First-principles data

compound; system; method; remark; initial-state part of the Ti 2p3/2 shift (relative to Ti bonded to 4 Cl in gaseous TiCl4) [eV]
clean Ge(100)-p(2×2) surface with asymmetric dimers; "Ti atom (in Cl3Ti; bonded to 3 Cl, and to 2 Ge of the surface) of the adsorbed product of the step TiCl4 → TiCl3* + Cl*, adsorption density 0.78 nm⁻²"; r2SCAN ΔSCF on r2SCAN+rVV10 geometries; "not checked against measurements; the product may have lower forms; less sure for a transition metal in a compound"; -1.05